Simulation summary

monoclinic HfO2 (P21/c, No. 14), gold replacing hafnium (Au_Hf), overall spin moment 1 μB when the defect charge is -4, 0 μB when it is -5; HISS (remark: it has rearranged away from the named sites; one charge is never the lowest (negative U); an unsure charge correction; the host also self-traps holes; such barriers missed their lab check, and real ones can be far lower); Marcus-theory energy barrier to hole capture, initial charge -5: 2.27 eV